DFT results

## β-SiC, hole transport
r²SCAN with spin–orbit coupling results
largest ratio of power factor to scattering time at 300 K: 31 ×10¹⁰ W/(m K² s)
largest ratio of power factor to scattering time at 600 K: 75 ×10¹⁰ W/(m K² s)
largest ratio of power factor to scattering time at 900 K: 120 ×10¹⁰ W/(m K² s)

## La2PtO4 (Cmce), hole transport
r²SCAN with spin–orbit coupling results
remark: The undoped crystal's own electrons and holes change the coefficient by 10 μV/K or more up to 10¹⁸ per cm³ at 600 K and up to 10²⁰ at 900 K, and the second set's often at heavier doping and lower temperature too. Those values, of which some even have their sign reversed, hang on the gap, and on giving electrons and holes the same relaxation time. r2SCAN usually makes a gap too narrow. HSE06 gives these bands a gap of 1.76 eV
thermoelectric power at 300 K and a carrier density of 1e+18 cm⁻³: 742 μV K⁻¹
thermoelectric power at 300 K and a carrier density of 1e+19 cm⁻³: 544 μV K⁻¹
thermoelectric power at 300 K and a carrier density of 1e+20 cm⁻³: 354 μV K⁻¹
thermoelectric power at 300 K and a carrier density of 1e+21 cm⁻³: 189 μV K⁻¹

## Zn2GaPN4 (I-4), holes
HSE06 with spin–orbit coupling results
thermoelectric power at 900 K and a carrier density of 1e+18 cm⁻³: 801 μV K⁻¹
thermoelectric power at 900 K and a carrier density of 1e+19 cm⁻³: 603 μV K⁻¹
thermoelectric power at 900 K and a carrier density of 1e+20 cm⁻³: 406 μV K⁻¹
thermoelectric power at 900 K and a carrier density of 1e+21 cm⁻³: 220 μV K⁻¹

## HfTaMoO6 (P-31c), at T = 600 K
r²SCAN+U results
3rd-order/2nd-order force ratio in percent for thermal displacements with classical statistics: 20
percent 4-phonon contribution to τ⁻¹ of heat-carrying phonons: 9
Wigner coherence term as a percentage of total κL: 11

## inverse perovskite Sr3SnO, at T = 300 K
r²SCAN+rVV10 results
3rd-order/2nd-order force ratio in percent for thermal displacements with classical statistics: 14
percent 4-phonon contribution to τ⁻¹ of heat-carrying phonons: 13
Wigner coherence term as a percentage of total κL: 4

## LuAu4 (I4/m)
PBEsol with spin–orbit coupling results
phonon energy ħω below which 50% of the resistivity ρ(77 K) arises: 8.9 meV

## arsenopyrite-type IrN2
r²SCAN with spin–orbit coupling results
remark: The undoped crystal's own electrons and holes change the coefficient by 10 μV/K or more up to 10¹⁹ per cm³ at 600 K and up to 10²⁰ at 900 K, and the second set's often at heavier doping and lower temperature too. Those values hang on the gap, and on giving electrons and holes the same relaxation time. r2SCAN usually makes a gap too narrow. HSE06 gives these bands a gap of 1.10 eV
relaxation-time-normalized electrical conductivity of the undoped crystal at 300 K: 0.00060 ×10¹⁸ per Ω m s
relaxation-time-normalized electrical conductivity of the undoped crystal at 600 K: 0.16 ×10¹⁸ per Ω m s
relaxation-time-normalized electrical conductivity of the undoped crystal at 900 K: 1.4 ×10¹⁸ per Ω m s

## half-Heusler TiIrSb, hole transport
HSE06 with spin–orbit coupling results
largest ratio of power factor to scattering time at 300 K: 11 ×10¹⁰ W/(m K² s)
largest ratio of power factor to scattering time at 600 K: 40 ×10¹⁰ W/(m K² s)
largest ratio of power factor to scattering time at 900 K: 78 ×10¹⁰ W/(m K² s)